{"formula": "wurtzite CdSe", "sg": "P63mc", "case": "C on Cd's site", "xc": "HSE06", "remark": "this charge state isn't settled", "distance from the C atom to its nearest neighbour, Se (charge +2) [Å]": 2.03, "displacement of the C atom from the lattice site (charge +2) [Å]": 0.01, "distance from the C atom to its nearest neighbour, Se (charge 0) [Å]": 2.23, "displacement of the C atom from the lattice site (charge 0) [Å]": 0.02}
{"formula": "free-standing 2H-WSe2 monolayer with an adsorbed C atom", "xc": "HSE06", "remark": "the same atoms are lower as another defect; such sites, shapes and spins missed their lab check", "distance from the C atom to its nearest neighbour, Se (charge -1) [Å]": 1.92, "Bader charge of the C atom (charge -1) [e]": -0.90}
{"formula": "cristobalite-like GeSe2", "sg": "I-42d", "case": "interstitial C", "xc": "r2SCAN+rVV10", "distance from the C atom to its nearest neighbour, Se (charge +2) [Å]": 1.82, "distance from the C atom to its nearest neighbour, Se (charge +1) [Å]": 1.76, "distance from the C atom to its nearest neighbour, Se (charge 0) [Å]": 1.76, "distance from the C atom to its nearest neighbour, Se (charge -1) [Å]": 1.80, "distance from the C atom to its nearest neighbour, Se (charge -2) [Å]": 1.81}
{"formula": "2H-MoSe2", "sg": "P63/mmc", "case": "C on Mo's site", "xc": "DD-RSH-CAM", "distance from the C atom to its nearest neighbour, Se (charge -2) [Å]": 1.97, "displacement of the C atom from the lattice site (charge -2) [Å]": 0.82}